Calculated properties

formula; space group; system; theory; remark; result; observed
AuCuHgGeS₄; I4̄, No. 82; -; HISS+SOC; -; calculated band-gap energy 1.2 eV; -
NaGeSb; R3m; -; HSEsol; -; calculated lowest direct bandgap 0.668 eV; -
F; R-3m; at 2 GPa; DFT (LDA); doubtful: the pseudopotential, basis or grid may have caused an error; average volume per atom 10 Å^3/atom; -
K2AgSbO4; I-4; -; DFT (r2SCAN); -; calculated lowest direct bandgap 1.260 eV; -
YAg₂Si₂; I4/mmm, No. 139; -; vdW-DF3-opt1; -; average DOS within approximately ±0.2 eV of the Fermi level 0.210 states/eV per atom; -
Ti₂Pt₂GePb; R3m, No. 160; -; DFT-PBEsol; -; "hole eff. mass (directional harmonic avg.) 0.664 mₑ; shear modulus (VRH average) 54.81 GPa; VRH-averaged elastic modulus E 146.4 GPa; elastic stiffness coefficient c11 229.5 GPa; elastic stiffness coefficient c12 112.2 GPa"; -
Sn₂SiC; P3m1, No. 156; +2% [0001] uniaxial strain, lateral dimensions fixed; DFT (r2SCAN); without LO-TO splitting; highest phonon wavenumber at q = 0 (without LO–TO splitting) 523 cm^-1; -
InB₃SbAs₃; Pm, No. 6; -; optB88-vdW; -; average DOS within approximately ±0.2 eV of the Fermi level 0.043 states/eV per atom; -
iron(II) diphosphate; C2/m, No. 12; -; CHGNet 0.3.0 (machine-learned potential); "doubtful: it relaxed to a cell whose proportions differ from the given one's by over 8%; without LO-TO splitting"; highest phonon wavenumber at q = 0 (without LO–TO splitting) 1008 cm^-1; -
NiAgCu₂; I4̄m2, No. 119; -; DFT (r2SCAN); -; electrical resistivity at 300 K 3 micro-ohm cm; -
InMnGaF₆; P312, No. 149; -; PET-OMat-S (machine-learned potential); without LO-TO splitting; highest phonon wavenumber at q = 0 (without LO–TO splitting) 469 cm^-1; -
ordered Mg₀.₈Zn₀.₂S₀.₂Se₀.₈; R3m, No. 160; -; DFT-PBEsol; -; electron effective mass 0.17 mₑ; -
KNaCdSn; F4̄3m, No. 216; -; PET-MAD-S 1.6 (machine-learned potential); -; minimum optical phonon frequency ω_min at the Γ point (imaginary modes negative) 83.03 cm^-1; -
LiIn₂BiI₆; R3, No. 146; -; PET-MAD-S 1.6 (machine-learned potential); -; B_0 8 GPa; -
Cu₂ZnSiSSe₃; Cm, No. 8; +0.8% biaxial strain parallel to (001); PBE0; -; calculated band-gap energy 2.4 eV; -
Ta₂NbMo₃; R3̄m, No. 166; -; LAK; -; formation enthalpy 0.0 eV per atom; -
1T-stannic selenide; P3̄m1, No. 164; +2% [0001] uniaxial strain; r2SCAN+D3(BJ); -; "E(ε) − E(0) 0.676 meV atom⁻¹; stress along the uniaxial loading direction (positive for tension) 0.462 GPa"; -
wurtzite magnesium monoxide; -; -; hybrid DFT (HSE06); -; calculated lowest direct bandgap 5.170 eV; MgO (Fm-3m): band gap 8.0 eV (probably optical gap)
Ca₃Zn₂Ga; P4/mmm, No. 123; -; hybrid DFT (HSE06); -; minimum optical phonon frequency ω_min at the Γ point (imaginary modes negative) 80.29 cm^-1; -
MgHgSe2; Pmn21; -; r2SCAN-L; -; calculated lowest direct bandgap 0.833 eV; -
ScCu2Ga3; P6/mmm; -; MS-B86bl; -; formation enthalpy -0.3 eV per atom; -
Si3P4; Fd-3m; -; DFT-PBEsol; -; formation enthalpy -0.1 eV per atom; -
ordered Mg₀.₅Cd₀.₅S₀.₅Se₀.₅; P3m1, No. 156; external pressure of 1.5 GPa; HSE06@PBE; -; calculated lowest direct bandgap 2.754 eV; -
ordered Ga₀.₅Al₀.₅As₀.₇₅Sb₀.₂₅; Cmm2, No. 35; +2% [010] uniaxial strain; DFT-PBEsol; -; average volume per atom 24 Å^3/atom; -